Calculations on Nb3Ag (Pm-3n) with optB88-vdW yield a minimum optical phonon frequency ω<sub>min</sub> at the Γ point (imaginary modes negative) of 83.74 cm^-1.
With MACE-MPA-0 (machine-learned potential), we obtain for Cd6 S2 Se3 Te1 (Cm, monoclinic) a minimum optical phonon frequency ω<sub>min</sub> at the Γ point (imaginary modes negative) of 32.11 cm^-1.
With PET-OMat-S (machine-learned potential), we obtain for ZrV6Mn2 (C2/m) a minimum optical phonon frequency ω<sub>min</sub> at the Γ point (imaginary modes negative) of 84.54 cm^-1.
With HSE, we obtain for the Cu-Hg compound Cu<sub>5</sub>Hg (Cmmm, orthorhombic) a minimum optical phonon frequency ω<sub>min</sub> at the Γ point (imaginary modes negative) of 80.22 cm^-1.
Calculations on C<sub>6</sub>H<sub>18</sub>Cr<sub>2</sub>N<sub>12</sub> (R-3, rhombohedral) (2 GPa) with r²SCAN+rVV10 yield a minimum optical phonon frequency ω<sub>min</sub> at the Γ point (imaginary modes negative) of 69.48 cm^-1.
Calculations on the Mn-Mo compound Mn<sub>2</sub>Mo (C2/m, monoclinic) with GGA-PBEsol yield a minimum optical phonon frequency ω<sub>min</sub> at the Γ point (imaginary modes negative) of 90.16 cm^-1.
With SevenNet-l3i5 (machine-learned potential), we obtain for C1 Hf1 Si1 Ti1 (R3m, rhombohedral) a minimum optical phonon frequency ω<sub>min</sub> at the Γ point (imaginary modes negative) of 157.9 cm^-1.
With LDA, we obtain for C1 S2 (P4<sub>2</sub>/mnm, tetragonal) a minimum optical phonon frequency ω<sub>min</sub> at the Γ point (imaginary modes negative) of 51.66 cm^-1.